First-principles data

Task: estimate the r2SCAN molecular dynamics result for the recoil ejection of Br from the surface of initially bare Si(100), with buckled dimers (p(2×2)), then modified (added HBr: 5.1 per nm²) (kick along the outward normal to the Br atom, which has 1 Br-Si bond to the surface and is outermost, 1.18 nm² cell at 0 K, one trajectory after a recoil of 5.062 eV).
Answer: E_kin,⊥ of the Br atom at 16.19 fs 4.14 eV, E_kin,⊥ of the Br atom at 33.79 fs 2.95 eV, E_kin,⊥ of the Br atom at 53.59 fs 1.97 eV, E_kin,⊥ of the Br atom at 79.99 fs 1.10 eV and E_kin,⊥ of the Br atom at 112.99 fs 0.73 eV